DFT results

r2SCAN+SOC run on rhombohedral Sc4Ru3Ga in No. 166, (10-10) surface, 5.2 Å film (remark: doubtful: it includes the strain energy of another functional's geometry) finished: surface energy = 2.00 J/m²
HSE06 hybrid DFT run on monoclinic Ta6CoC3S6 in No. 12, neutral S vacancy (site 2 of 2), 32-atom cell, from the pure elements (remark: doubtful: it includes the strain energy of another functional's geometry) finished: defect formation energy = 2.58 eV
r2SCAN+D4 run on monoclinic InGaAlP3 in No. 4, neutral P vacancy (next to 1 Al, 2 Ga and 1 In), 24-atom cell, from the pure elements finished: defect formation energy = 3.51 eV
DFT (PBEsol) run on ScTi3In3 in P63/m, (0001) surface, 7.0 Å film finished: work function = 4.26 eV